Calculated properties

r2SCAN+rVV10 run on EtI adsorbed on amorphous Al2O3 with 7.2 OH per nm², coverage 0.90 × 10¹⁴ cm⁻², molecular state (remark: not checked against measurements; one small patch, and a learned potential made the glass; the surface is metastable, as it has a lower form) finished: adsorption energy, defined as E(adsorbate/surface) − E(surface) − E(free adsorbate) = -0.65 eV
rev-vdW-DF2 run on CH₂CHCHCO adsorbate on Rh(211) (remark: this method missed its lab check) finished: energy of adsorption (negative = exothermic) = -3.17 eV, ΔE_form with CH₄, H₂O and H₂ gases as the energy reference = 3.25 eV